Computed values

HSE06+D3 predicts that ThBe₂C₂ (space group P3̄m1) has a clamped-ion dielectric permittivity ε(∞) of 13.96, a lowest Γ-point optical vibrational wavenumber of 194 cm^-1 and a highest Γ-point phonon frequency including LO–TO splitting of 854 cm^-1.